DFT results

DFT-r2SCAN run on tetragonal CoNi2Ga3 [P4/mmm], (101) facet, d_slab = 10.7 Å finished: surface energy = 1.82 J/m2
DFT-PBEsol run on cubic HfRuSb [F-43m], neutral hafnium antisite on the antimony site (Hf_Sb), 24-atom cell, chemical potentials of the pure elements finished: formation energy = 0.32 eV
DFT-HSE06 run on cubic LaCu7O12 [Im-3], copper-site platinum (Pt_Cu) (6-fold site), on 1 of 14 sublattice sites (remark: doubtful: it includes the strain energy of another functional's geometry) finished: substitution energy = -1.96 eV
DFT-PBEsol run on FeCo2Pt [P4mm] finished: density of states within about 0.4 eV of the Fermi level = 1.030 states/eV per atom, spin polarisation near the Fermi level = -46.76 %, largest spin moment on one atom = 2.717 μB
DFT (LDA) run on monoclinic SrZn2Sn2 [P21/m], (010) facet, d_slab = 9.0 Å (remark: doubtful: it includes the strain energy of another functional's geometry) finished: surface energy = 0.76 J/m2
DFT-HSE06 run on rhombohedral MgHg3ZnTe5 [R3m], (11-20) facet, d_slab = 6.8 Å finished: ionization potential = 5.52 eV
HISS run on CdI2-type TiTe2, titanium-site iridium (Ir_Ti), on 1 of 9 sublattice sites finished: density of states within about 0.4 eV of the Fermi level = 0.157 states/eV per atom
DFT-r2SCAN run on MgZnO2 [Cmmm], neutral Zn-on-Mg antisite (site 2 of 2), 24-atom cell, from the pure elements finished: formation energy = 2.91 eV
DFT-HSE06 run on YZn2Ga2 [I4/mmm], (100) surface, 12.1 Å film (remark: doubtful: it includes the strain energy of another functional's geometry) finished: surface energy = 1.02 J/m2
r2SCAN+D3(BJ)-ATM run on alpha-PbO2-type SnO2, tin-site cadmium (Cd_Sn), on 1 of 8 sublattice sites (remark: doubtful: it includes the strain energy of another functional's geometry) finished: substitution energy = 5.94 eV
DFT-PBEsol run on rhombohedral Hf2AlN [R-3m] finished: elastic Debye temperature = 393.1 K
DD-r2SCANH run on CaTiF6 [C2/m] finished: theoretical widest gap near the Fermi level = 11.11 eV, theoretical gap between filled and empty levels = 11.11 eV
PET-OMat-S (machine-learned potential) run on LaY3Zn3Ga [R3m] finished: formation energy = -0.41 eV/atom
HISS run on NiIn6Bi2 [P-62m], (10-10) surface, 20.6 Å film (remark: doubtful: it includes the strain energy of another functional's geometry) finished: surface energy = 0.31 J/m2
MS0 run on tetragonal UOSe [P4/nmm], (100) facet, d_slab = 5.7 Å finished: magnetic moment = 0.67 μB/atom
DFT-PBEsol run on tetragonal Y2BiO2 [I4/mmm], yttrium-site cadmium (Cd_Y), Cd doping level: 25% finished: density of states within about 0.4 eV of the Fermi level = 0.232 states/eV per atom
r2SCAN+rVV10 run on CsNbCl6 [R-3m], Sn substituting for Nb, 1 in 4 finished: net spin moment of the cell = 0.992 μB, largest spin moment on one atom = 0.103 μB
DFT-r2SCAN run on gamma2-Mn5Al8 [R3m], Zn substituting for Mn (next to 6 Al and 6 Mn), 1 in 10 finished: density of states within about 0.4 eV of the Fermi level = 0.486 states/eV per atom, spin polarisation near the Fermi level = -24.14 %, net spin moment of the cell = 26.21 μB, largest spin moment on one atom = 3.379 μB
TM run on PtV2Te6, 2D sheet finished: work function = 4.89 eV
HSE12 run on tetragonal Hf5N4 [I4/m], (100) facet, d_slab = 14.2 Å finished: density of states within about 0.2 eV of the Fermi level = 0.322 states/eV per atom
r2SCAN+rVV10 run on tetragonal HfNi2Si2 [I4/mmm], silicon-site manganese (Mn_Si), on 1 of 10 sublattice sites (remark: doubtful: it includes the strain energy of another functional's geometry) finished: substitution energy = 2.31 eV
DFT-PBEsol run on monoclinic Ti2W2C3 [C2/m] finished: lowest optical phonon at the zone centre (negative if imaginary) = 140.9 cm⁻¹
DFT-r2SCAN run on La8Al2Sb2Se3S [C2/m] finished: mean distance from Se to its 6 nearest neighbours = 3.122 Å, mean distance from S to its 6 nearest neighbours = 3.071 Å
vdW-DF3-opt1 run on β-Nb2C, (10-10) facet, d_slab = 20.2 Å finished: density of states within about 0.2 eV of the Fermi level = 0.537 states/eV per atom